DFT results

Crystal  Method  Remark  E(adsorbed) − E(sheet) − ½E(N$_{2}$), deepest site [eV]  Energy relative to an adatom on the pristine sheet, at its deepest site [eV]
one N atom on free-standing graphene with a six-atom hole (one ring) whose 6 rim atoms are replaced by O  RPBE-D3(0) on r2SCAN+rVV10 geometries  barely checked against measurements; bonds of the sheet break open; new bonds form within the sheet  1.94  -2.44